LDA predicts that rhombohedral SnHg2ZnTe4 (No. 160) has a m_e* of 0.09 m0.
AK13 predicts that Na2K2SSe (P4mm) has a m_e* of 0.57 m0.
vdW-DF3-opt1 gives monoclinic Cs2GaScO4 (No. 10) a m_e* of 0.46 m0.
PBEsol gives orthorhombic BAl3P3As (No. 25) a m_e* of 0.39 m0.
MS0 gives rhombohedral K3PS3 (No. 160) (remark: doubtful) a m_e* of 1.26 m0.
r2SCAN gives CdZn4SSe4 (R3m) a m_e* of 0.13 m0.
LDA predicts that tetragonal ordered Mg0.5Cd0.5SiP2 (No. 82) has a m_e* of 0.43 m0.
LDA gives monoclinic Cs2SnCd2Te4 (No. 12) a m_e* of 0.30 m0.
TASK predicts that tetragonal Al2BP2As (No. 119) has a m_e* of 0.34 m0.
WC predicts that SrYAgSe3 (C2/m) has a m_e* of 0.39 m0.
MS1 predicts that tetragonal AgScSnO4 (No. 82) has a m_e* of 0.56 m0.
HSE06+D3(BJ) gives trigonal AsSeCl (No. 156) a m_e* of 0.27 m0.
HSE06 predicts that rhombohedral BaMgTe2 (No. 166) has a m_e* of 0.38 m0.
r2SCAN gives monoclinic Cs2SrPb2Se4 (No. 12) a m_e* of 0.39 m0.
r2SCAN predicts that orthorhombic Ra3CaO4 (No. 65) has a m_e* of 0.52 m0.
r2SCAN predicts that monoclinic Ba2TcH7 (No. 8) (remark: doubtful) has a m_e* of 1.24 m0.
r2SCAN gives monoclinic BaSrBi2O2S3 (No. 8) (remark: doubtful) a m_e* of 0.46 m0.
AK13 gives monoclinic Sr2As2O2TeSe2 (No. 12) (remark: doubtful) a m_e* of 0.61 m0.
PBEsol gives rhombohedral MgLa2HfO6 (No. 148) a m_e* of 2.19 m0.
PBEsol predicts that monoclinic ScYSe3 (No. 11) has a m_e* of 0.83 m0.
PBEsol predicts that orthorhombic ordered In0.4Al0.6As0.4Sb0.6 (No. 44) has a m_e* of 0.05 m0.
TASK predicts that trigonal CsSrBiBr6 (No. 149) has a m_e* of 1.86 m0.
HSE06 gives monoclinic In2Al3GaP4Sb2 (No. 8) a m_e* of 0.15 m0.
PBEsol predicts that Cs2Ca2Br5Cl (Amm2) has a m_e* of 0.33 m0.
LDA gives monoclinic CsSiH3 (No. 11) a m_e* of 0.96 m0.
PBEsol+D3(BJ) gives orthorhombic BaGa2S2Te2 (No. 66) a m_e* of 0.42 m0.
r2SCAN gives monoclinic InGaSe3 (No. 9) a m_e* of 0.17 m0.
r2SCAN gives orthorhombic BaSrHgP2 (No. 36) a m_e* of 0.19 m0.
PBEsol gives InCuHfSe3 (Cmcm) (remark: doubtful: the gap is so narrow that the bands may be inverted) a m_e* of 0.25 m0.
r²SCAN+D3(BJ)-ATM gives Mg2ZnCdSe4 (Cm) a m_e* of 0.17 m0.
PBEsol gives orthorhombic RbLi2F3 (No. 71) a m_e* of 0.56 m0.
PBEsol predicts that monoclinic ordered LiGaSTe0.5Se0.5 (No. 5) has a m_e* of 0.28 m0.